1. TiNbO4 (100) surface (space group Cmmm, orthorhombic), 6.6 Å thick film: PBEsol surface energy 0.64 J/m2
2. Heusler TiRu2Al (space group Fm-3m), (110) surface, 17.0 Å film: r2SCAN+SOC (remark: doubtful: it includes the strain energy of another functional's geometry) surface energy 2.46 J/m2
3. ordered Hf0.5Zr0.5Au2 (100) surface (space group C2/m, monoclinic), 4.4 Å thick film: PBE (remark: doubtful: it includes the strain energy of another functional's geometry) surface energy 1.48 J/m2
4. ZrCuSiAs (space group P4/nmm), (100) surface, 5.5 Å film: PBEsol surface energy 1.91 J/m2
5. ScAlO3 perovskite (001) surface, 9.9 Å thick film: PBE surface energy 1.60 J/m2
6. NbW2SiGe5 (010) surface (space group Cm, monoclinic), 9.3 Å thick film: PBEsol surface energy 2.04 J/m2
7. beta-TaNO (001) surface, 5.2 Å thick film: PBE surface energy 1.37 J/m2
8. ordered CdS0.5Se0.5 (11-20) surface (space group P3m1, trigonal), 4.2 Å thick film: LDA surface energy 0.40 J/m2
9. gamma-CuTi-type ZrAg (001) surface, 19.6 Å thick film: PBEsol surface energy 2.49 J/m2
10. Ti3MoCo2 (110) surface (space group Fmm2, orthorhombic), 8.6 Å thick film: LDA (remark: doubtful: it includes the strain energy of another functional's geometry) surface energy 2.74 J/m2
11. EuSrAsI (space group R3m), (11-20) surface, 4.5 Å film: PBEsol surface energy 0.61 J/m2
12. orthorhombic perovskite SrZrO3 (001) surface (space group Pnma, orthorhombic), 8.6 Å thick film: WC (remark: doubtful: it includes the strain energy of another functional's geometry) surface energy 1.23 J/m2
13. SrSnP (100) surface (space group P4/nmm, tetragonal), 6.5 Å thick film: revPBE (remark: doubtful: it includes the strain energy of another functional's geometry) surface energy 0.63 J/m2
14. Ta2TiC3 (010) surface (space group Immm, orthorhombic), 8.9 Å thick film: PET-OMAD-S (machine-learned potential) surface energy 1.76 J/m2
15. cubic InN (110) surface, 7.1 Å thick film: r2SCAN surface energy 1.51 J/m2
16. TaSi2 (001) surface (space group I4/mmm, tetragonal), 16.3 Å thick film: RPBE surface energy 1.70 J/m2